| Compound | System | Method | Remark | ΔE_ads (negative means binding) [eV] | E_ads (vs. ½ O2) [eV] |
|---|---|---|---|---|---|
| atomic O adsorbed on hydroxylated β-Ga2O3(010), with 5.8 terminal OH and 5.8 bridging OH per nm² | θ = 0.73 nm⁻² | RPBE-D3//r²SCAN+rVV10 | not checked against measurements; at best metastable, as a reacted form is lower in r2SCAN+rVV10; a bond of the surface opens | -1.69 | 1.21 |